First-principles data

Within DFT-PBEsol, RbKCdO2 [I4mm, no. 107] is found to have a volume of 22.6 Å³ per atom.
Sc4RuCuAgGa [R3m] (1 + 1 superlattice) was studied in SevenNet-0 (machine-learned potential), where its volume equals 18.3 Å³ per atom.
Within DFT (LDA), CdTiAlGa [Pmmm] (1 + 1 superlattice) is found to have an elastic Debye temperature of 421.9 K.
Ba2La4FeCo [R3m] (1 + 1 superlattice) was studied in hybrid DFT (HSE06), where its volume equals 37.3 Å³ per atom.
Within PET-OMat-S (machine-learned potential), MnCoPt2 [P4/mmm, no. 123] (remark: not the ground state) is found to have a volume of 13.8 Å³ per atom.
Within N12-SX, HfTi6In [P-6m2] is found to have a density of states within about 0.4 eV of the Fermi level of 0.653 states/eV per atom.
Within DFT (LDA), ordered Sn0.5Ge0.5O2 [I-4m2, no. 119] (remark: doubtful: it includes the strain energy of another functional's geometry) is found to have an energy of formation of -1.90 eV per atom.
Within hybrid DFT (HSE06), BaPbTi2O6 [P4mm, no. 99] ((1,1) superlattice) is found to have a density of 7.030 g/cm³, a mean distance to the nearest neighbour of 2.043 Å, a lattice constant a of 3.921 Å, a lattice constant c of 8.240 Å, a mean distance from Pb to its 8 nearest neighbours of 2.708 Å and a mean distance from Ba to its 8 nearest neighbours of 2.760 Å.
Within DFT-PBEsol, Hg2Ge2SeS [P2_1/m, no. 11] ((2,2) superlattice) is found to have an energy of formation of -0.14 eV per atom.
FeRuPt [I4mm, no. 107] was studied in PBEsol+DMFT (remark: not the ground state), where its computed band gap equals 0.00 eV.
Within r2SCAN+D3(BJ), HfTiBr3Cl3 [P31m, no. 157] ((1,1) superlattice) is found to have a density of 4.334 g/cm³, a mean distance to the nearest neighbour of 2.510 Å, a lattice constant a of 6.520 Å, a lattice constant c of 5.957 Å, a mean distance from Br to its 2 nearest neighbours of 2.608 Å and a mean distance from Cl to its 2 nearest neighbours of 2.466 Å.
LaTaFeSn2 [Cmmm] (2 + 2 superlattice) was studied in SevenNet-l3i5 (machine-learned potential), where its energy of formation equals -0.18 eV per atom.